{"formula": "InGaZnO4 (amorphous)", "case": "9 non-hydroxyl O atoms (those within 4 Å of the defect) at interstitial H (charge -1; as a hydroxyl; nearest metals Zn at 2.4 Å, Ga at 2.6 Å, In at 2.6 Å, In at 2.9 Å and Zn at 3.2 Å)", "xc": "DFT-r2SCAN", "remark": "not checked against measurements; a learned potential made the glass; it may ionize in a larger cell; metals trap two of the electrons, and in HSE06 such forms are almost never as stable as charge +1; includes a lasting rearrangement of the glass; without the cell's charged background, about 0.2 eV higher per unit of positive charge", "mean initial-state ΔEB(O 1s) relative to the same atoms with no defect [eV]": -0.14}